Calculated properties

Crystal; Case; Method; Remark; Excess energy over a mechanical mixture of 0.5 perovskite SrTiO3 and 0.5 perovskite BaTiO3 [meV per formula unit]
(001)-oriented SrTiO3/BaTiO3 perovskite superlattice; 2 and 2 cation planes in turn, stress-free; DFT-PBEsol; not checked against measurements; 13.8